Calculated properties

At the r2SCAN level, Ti3Pt4 in I4/mmm (on the lattice of Ti3Cu4) shows a computed band gap Eg of 0.00 eV.
According to LDA, MgCdZn5O7 in R3m has a computed minimum direct band gap of 0.537 eV.
At the MACE-MPA-0 (machine-learned potential) level, orthorhombic MgSiAs2 (magnesium silicon arsenide) in No. 33 shows a K0 of 66 GPa.
At the TM level, GaB2N2P in I-4m2 (at 9 GPa) shows a computed band gap Eg of 0.75 eV.
At the r²SCAN+D3(BJ) level, trigonal PtZrS3Te in No. 156 (-1% (0001) biaxial strain) shows a ΔE vs. the undeformed cell of 2.353 meV/atom and a mean in-plane stress (negative in compression) of -1.644 GPa.
According to PBEsol, orthorhombic ordered MoAs0.5P0.5 in No. 44 has a Poisson's ratio νH in the Hill approximation of 0.299, a longitudinal acoustic velocity (polycrystalline average) of 6.575 km/s, a S-wave velocity of the polycrystalline material of 3.520 km/s and a ΘD (elastic) of 474.4 K.
According to PBEsol, trigonal BeSrSbH in No. 156 (+3% strain along the [0001] axis, no transverse cell relaxation) has a ΔE vs. the undeformed cell of 3.823 meV/atom and a uniaxial stress σ (positive in tension) of 2.229 GPa.
At the HSEsol+SOC level, trigonal Ni2HfLaGe2 in No. 164 shows a computed band gap Eg of 0.00 eV.
At the rev-vdW-DF2 level, HfZr2S2Se4 in P3m1 (+0.75% biaxial strain in the (0001) plane) shows a ΔE vs. the undeformed cell of 1.233 meV/atom and a mean in-plane stress (negative in compression) of 1.076 GPa.
At the HSE06 level, orthorhombic AlCrSe3 in No. 36 shows a max. atomic spin moment ms of 3.150 μB.
According to PBEsol, Ca4TeSF4 in C2/m has an E_f of -3.05 eV per atom.
According to r2SCAN, tetragonal SnHf2Sb3 in No. 115 (ε_biax = +2.25% in the (100) plane, all other strains zero) has a density of states within about 0.2 eV of the Fermi energy of 0.373 states/eV per atom, a ΔE vs. the undeformed cell of 15.87 meV/atom and a mean in-plane stress (negative in compression) of 4.447 GPa.